DFT results

O_i near the a-HfO2/a-In3GaZn2O8 interface, depth 0.3 Å in a-In3GaZn2O8 from interface 2, q = 0: 1 Hf, 1 In and 1 O neighbours, q = -2: 2 Hf and 1 In neighbours by DFT-HSE06 (remark: one site in one model; shallow levels aren't counted; its depth differs with its charge) -> equilibrium charge state for E_F = E_VBM of a-In3GaZn2O8 0.00 e, most stable charge state when E_F lies at the CBM of a-In3GaZn2O8 -2 e